{"formula": "ordered In₀.₅Ga₀.₅As₀.₅Sb₀.₅", "sg": "P3m1", "case": "mercury-on-gallium substitution (Hg_Ga), 1 in every 9 substituted", "xc": "PBEsol", "substitution energy [eV]": 0.90}
{"formula": "InPd₂Ag₄Sb", "sg": "Immm", "xc": "PBEsol", "energy of formation [eV/atom]": -0.13}
{"formula": "ZnPt₄SrSb", "sg": "P-1", "case": "neutral platinum monovacancy (V_Pt) (site 3 of 4), cell size N_atoms = 42", "xc": "HISS", "density of states within about 0.4 eV of the Fermi level [states/eV per atom]": 0.259}
{"formula": "Cu₃GaOs₄La₂C₂", "sg": "I4mm", "xc": "PET-MAD-S 1.6 (machine-learned potential)", "shear modulus (Hill average) [GPa]": 67.69, "Young's modulus (Hill average) [GPa]": 176.3, "highest zone-centre vibration of the computed cell [cm⁻¹]": 683.4, "Poisson's ratio (Hill average)": 0.302, "longitudinal speed of sound in a polycrystal [km/s]": 4.509, "transverse speed of sound in a polycrystal [km/s]": 2.401}
{"formula": "ZnNb₃", "sg": "Pm-3n", "case": "mercury-on-zinc substitution (Hg_Zn), 1 in every 8 substituted", "xc": "PBEsol", "substitution energy [eV]": 0.13}
{"formula": "Sc2Ru4GaAl", "sg": "P4/mmm", "case": "Sn substituting for Ga, 1 in 4", "xc": "PBEsol", "substitution energy [eV]": -0.10}
{"formula": "Si₂S₃", "sg": "R-3", "xc": "AK13", "mean electron mass [m_e]": 0.82}
{"formula": "Ac₂CsF₇(100) surface", "sg": "Cmmm", "case": "7.8 Å slab", "xc": "HISS+SOC", "calculated band gap [eV]": 8.03}
{"formula": "TaCs₂I₆(111) surface", "sg": "Fm-3m", "case": "13.1 Å slab", "xc": "PET-OMat-S (machine-learned potential)", "surface energy [J/m2]": 0.03}
{"formula": "ordered Bi₂Se₀.₅Te₂.₅", "sg": "P2/m", "xc": "LDA", "energy of formation [eV/atom]": -0.23}
{"formula": "Ir₆Sc₂B(111) surface", "sg": "Fm-3m", "case": "4.6 Å slab", "xc": "PET-OMAD-S (machine-learned potential)", "surface energy [J/m2]": 2.42}
{"formula": "AlY₆Sb₂", "sg": "P-62m", "case": "neutral carbon interstitial (Cᵢ), cell size N_atoms = 27", "xc": "r2SCAN", "density of states within about 0.4 eV of the Fermi level [states/eV per atom]": 1.077}
{"formula": "La2Pt2SbP", "sg": "P3m1", "case": "(11-20) surface, 6.6 Å film", "xc": "HSE06", "remark": "doubtful: this k-mesh is coarse for a metal", "electron affinity [eV]": 3.54}
{"formula": "In₂Ti₅Sb", "sg": "I4/mmm", "case": "neutral antimony on the titanium site (Sb_Ti) (next to 4 In, 2 Sb and 6 Ti), cell size N_atoms = 32", "xc": "HSE06", "density of states within about 0.4 eV of the Fermi level [states/eV per atom]": 0.473}
{"formula": "Tl₂MgSiSe₄(100) surface", "sg": "I-42m", "case": "11.9 Å slab", "xc": "TASK", "calculated smallest direct gap [eV]": 1.986}
{"formula": "In₄SbSe₃(100) surface", "sg": "I4/mmm", "case": "5.9 Å slab", "xc": "LDA", "remark": "doubtful: it includes the strain energy of another functional's geometry", "surface energy [J/m2]": 0.36}